TiCu3 (Pmmn), -3% uniaxial strain along [010] by HSE06 → wavenumber of the lowest-lying optical phonon at the Brillouin zone centre (negative if imaginary) 88.23 1/cm
CaRhNiSi2 (I-4m2), +1.2% uniaxial deformation along [110] by PBEsol (remark: without LO-TO splitting) → top zone-centre optical mode 391 1/cm
KPbSeI (R3m) by r²SCAN → density ρ 5.203 g cm⁻³, mean nearest-neighbour distance 3.196 Å, a-axis lattice constant 4.510 Å, cell length c 24.58 Å, mean distance between the potassium site and the 6 closest atoms 3.410 Å
Ca2Ni3Au (R-3m) by HSE06 → formation energy from the elements -0.2 eV atom⁻¹
alpha-As2Se3, (010) biaxial strain, ε = +1.5% by r2SCAN+D3(BJ) → wavenumber of the lowest-lying optical phonon at the Brillouin zone centre (negative if imaginary) 19.34 1/cm
Fe3Ir4Ga (P4/mmm) by HSE06 → wavenumber of the lowest-lying optical phonon at the Brillouin zone centre (negative if imaginary) -88.41 1/cm
MgTaIrZn (F-43m) by HSE06 → mean atomic volume 16 Å³ per atom
GaAl4P2As3 (I-4m2), +0.75% uniaxial deformation along [110] by HSE06 → computed bandgap energy 2.1 eV
As3PTe6 (Cm) by mBEEF (remark: doubtful: it includes the strain energy of another functional's geometry) → mixing energy relative to As2Te3 and P2Te3 in the C2/m structure -1.352 meV atom⁻¹
Pb4CGe3 (P-4m2), (001) biaxial strain, ε = -1.5% by HSE06 → mean atomic volume 28 Å³ per atom
MoCrB2 (Amm2) by HISS → DOS within ~0.2 eV of E_F 0.336 states/eV per atom, mean magnitude of the group velocity on the Fermi surface 6.182 10⁵ m/s
Os2Se5 (C2/m) by HSE06 → mean atomic volume 23 Å³ per atom